- Ca2GeS4 [Pnma]: r²SCAN+rVV10 ρ 2.66 g cm⁻³, formation energy ΔEcp relative to the most competing phases -21 meV atom⁻¹, crystal binding energy relative to isolated atoms 4.58 eV atom⁻¹; vs experiment: density 2.58 g/cm³ (orthorhombic)